LAK on r²SCAN geometries predicts that an O atom (bonded to 2 In, 1 Ga and 1 Zn; 2.22 Å from the defect) at interstitial H (charge -1; as a hydroxyl; nearest metals Zn at 2.4 Å, Zn at 2.5 Å, In at 2.6 Å, In at 2.6 Å and In at 3.1 Å) in In-Ga-Zn oxide (amorphous, 5:1:6 metal atomic ratio) (remark: such values missed their lab check; a learned potential made the glass; it may ionize in a larger cell; metals trap two of the electrons, and in HSE06 such forms are almost never as stable as charge +1; includes a lasting rearrangement of the glass) has a quadrupole coupling C_Q of ¹⁷O of 2.67 MHz.
CCSD(T)//ωB97X-D3(BJ) predicts that gaseous Ga(O)H (name: hydridooxogallium) (remark: not checked against measurements) has a vertical ionization energy of 10.27 eV, an adiabatic ionization energy of 10.05 eV, an adiabatic electron affinity of 0.69 eV and an anion vertical detachment energy of 1.50 eV.